First-principles data

With LDA, we obtain for the (001) surface of NaAsF6 (Fm-3m) (4.0 Å film) an IP of 9.75 eV. Calculations on a two-dimensional (2D) nanosheet of boron nitride (P6̄m2, no. 187) (3-layer) with LDA yield an IP of 6.12 eV. Calculations on a (0 0 1) slab of pyrite-type ruthenium ditelluride (12.9 Å thin film) with PBEsol yield an IP of 4.90 eV. With r2SCAN, we obtain for a (0 1 0) slab of Na₂Ag₃Cl₅ (C2/m, no. 12) (3.9 Å thin film) an IP of 5.86 eV. With PBEsol, we obtain for a (0 1 0) slab of beta-platinum diiodide (12.8 Å thin film) an IP of 5.50 eV. Calculations on a (0001) slab of β-germanium(IV) nitride (6.2 Å thin film) with PBEsol yield an IP of 6.29 eV. Calculations on a (0 1 0) slab of InAlPAs (Pm, no. 6) (10.2 Å thin film) with PBE yield an IP of 5.14 eV. With HSE06@PBE, we obtain for the (010) surface of Sr3As4 (Fdd2) (8.9 Å film) an IP of 3.62 eV. With revPBE, we obtain for a two-dimensional (2D) nanosheet of ZrSnS₄ an IP of 6.53 eV. Calculations on a two-dimensional (2D) nanosheet of GeAsSe (Pnna, no. 52) (2-layer) with PBEsol+D3(BJ) yield an IP of 5.60 eV. Calculations on a two-dimensional (2D) nanosheet of Ga₃TeSeS with PBE yield an IP of 5.68 eV. Calculations on the (0001) surface of β-Si3N4 (P63/m) (4.3 Å film) with HSE06@PBE yield an IP of 6.69 eV. Calculations on a (1 0 0) slab of tetragonal germanium oxide (4.5 Å thin film) with LAK yield an IP of 9.05 eV. With HSE06@PBE, we obtain for a (1 1 0) slab of zinc-blende Si₀.₅Ge₀.₅ (slab thickness 4.0 Å, H-passivated) an IP of 5.39 eV. Calculations on a (112̄0) slab of Ga₂NP (P3m1, no. 156) (5.3 Å thin film) with PBE+D3(BJ) yield an IP of 5.37 eV. Measurements on ZnO (P63mc) find an ionisation energy of 7.82 eV (photothreshold). With PBEsol, we obtain for a (1 1 0) slab of B1 zinc(II) oxide (9.1 Å thin film) an IP of 5.20 eV. Calculations on a (112̄0) slab of MgHgZnTe₃ (P3m1, no. 156) (6.7 Å thin film) with HSE06 yield an IP of 5.70 eV. With PBEsol, we obtain for the (010) surface of Ge2STe (Cm) (9.9 Å film) an IP of 4.74 eV. With PBEsol, we obtain for a (1 0 0) slab of Mg₂SnSiN₄ (I4̄, no. 82) (9.4 Å thin film) an IP of 5.21 eV. Calculations on a two-dimensional (2D) nanosheet of ordered GaSe₀.₆₂₅S₀.₃₇₅ with MS2 yield an IP of 6.15 eV. With HSE06@PBE, we obtain for a (1 0 0) slab of Mg₂ZnO₃ (P2₁/m, no. 11) (5.1 Å thin film) an IP of 7.73 eV. Calculations on a (1 0 0) slab of SnSi₂Ge₃ (I4̄m2, no. 119) (slab thickness 4.0 Å, H-passivated) with HSE06@PBE yield an IP of 5.04 eV. With LDA, we obtain for the (100) surface of In2AlSb3 (I-4m2) (4.6 Å film) an IP of 4.96 eV. Calculations on a (0 1 0) slab of Y₂HfGeO₇ (Cm, no. 8) (13.9 Å thin film) with PBE yield an IP of 5.64 eV. Calculations on a (0 1 0) slab of InGaS₃ (Cm, no. 8) (7.7 Å thin film) with PBEsol yield an IP of 6.32 eV. With HSE06, we obtain for a two-dimensional (2D) nanosheet of Bi₂Se₂Te an IP of 6.40 eV. With r2SCAN, we obtain for a (110)-cut slab of SnPtTe₄ (around 11 Å thick, {100} surface in the parent cubic setting) an IP of 4.96 eV. Calculations on a (112̄0) slab of Pb₂CGe (R3m, no. 160) (4.0 Å thin film) with PBE yield an IP of 4.42 eV. Calculations on a two-dimensional (2D) nanosheet of Hf₂SnS₆ (C2/m, no. 12) (2-layer) with LDA yield an IP of 6.73 eV. Calculations on the (100) surface of GaScO3 (C2/m) (12.7 Å film) with r2SCAN yield an IP of 6.81 eV. Calculations on a two-dimensional (2D) nanosheet of Zr₃Se₂S₄ with HSE03 yield an IP of 6.49 eV. Calculations on a (1 1 0) slab of ordered PbS₀.₅Se₀.₅ (P4mm, no. 99) (12.3 Å thin film) with PBE yield an IP of 4.52 eV.